Simulation summary

Task: estimate the r2SCAN result for wurtzite boron nitride (+0.75% shear strain between [11-20] and [1-100]).
Answer: wavenumber of the lowest-lying optical phonon at the Brillouin zone centre (negative if imaginary) 486.9 cm⁻¹

Q: What does r2SCAN give for half-Heusler CuMgBi in F-43m (at 3 GPa)?
A: The wavenumber of the lowest-lying optical phonon at the Brillouin zone centre (negative if imaginary) is 155.8 cm⁻¹.

Q: What does MACE-MPA-0 (machine-learned potential) give for Fe3PtNi2 in Cmmm?
A: The wavenumber of the lowest-lying optical phonon at the Brillouin zone centre (negative if imaginary) is 120.7 cm⁻¹.

Q: What does PBEsol give for GaAl3BP5 in R3m (-1% biaxial strain in the (0001) plane)?
A: The wavenumber of the lowest-lying optical phonon at the Brillouin zone centre (negative if imaginary) is 64.38 cm⁻¹.

Task: estimate the PBEsol result for Ge3Si4 in R-3m.
Answer: wavenumber of the lowest-lying optical phonon at the Brillouin zone centre (negative if imaginary) 46.26 cm⁻¹, average lattice thermal conductivity at 300 K 62.96 W/m·K, lattice thermal conductivity κ_⊥ (normal to c) at 300 K 69.90 W/m·K, lattice contribution to the c-axis thermal conductivity at 300 K 49.09 W/m·K and mean phonon thermal conductivity κ_ph at 300 K, excluding phonon-isotope scattering 72.17 W/m·K

Q: What does r2SCAN give for Na2SCl4IBr in I4?
A: The wavenumber of the lowest-lying optical phonon at the Brillouin zone centre (negative if imaginary) is 29.73 cm⁻¹, the orientationally averaged electronic relative permittivity ε_r,∞ is 4.142, the mean long-wavelength refractive index is 2.035 and the birefringence n_∥ − n_⊥ relative to the optic axis is 0.460.

Task: estimate the PBEsol result for Hf3TaCN3 in P3m1.
Answer: wavenumber of the lowest-lying optical phonon at the Brillouin zone centre (negative if imaginary) 81.42 cm⁻¹, basal-plane ρ_e-ph at 300 K 52.34 μΩ·cm, phonon-induced electrical resistivity in the c direction at 300 K 20.03 μΩ·cm, electron-phonon coupling constant λ 0.350 and electron MFP at 300 K 7.016 nm

Q: What does HSE06 give for BaMg2Au2 in I4/mmm?
A: The wavenumber of the lowest-lying optical phonon at the Brillouin zone centre (negative if imaginary) is 65.30 cm⁻¹.

Task: estimate the PET-OMat-S (machine-learned potential) result for ordered Rb0.5K2.5P in P3m1.
Answer: wavenumber of the lowest-lying optical phonon at the Brillouin zone centre (negative if imaginary) 48.93 cm⁻¹

Q: What does r2SCAN give for Sn2GeSi9 in P3m1 (+2.4% uniaxial strain along [0001])?
A: The wavenumber of the lowest-lying optical phonon at the Brillouin zone centre (negative if imaginary) is 42.58 cm⁻¹.

Q: What does HSE06 give for Cd4BeTe5 in R3m?
A: The wavenumber of the lowest-lying optical phonon at the Brillouin zone centre (negative if imaginary) is 23.11 cm⁻¹.

Task: estimate the PBEsol result for CdZn2S3 in Imm2.
Answer: wavenumber of the lowest-lying optical phonon at the Brillouin zone centre (negative if imaginary) 62.69 cm⁻¹, average lattice thermal conductivity at 300 K 14.04 W/m·K and mean phonon thermal conductivity κ_ph at 300 K, excluding phonon-isotope scattering 14.87 W/m·K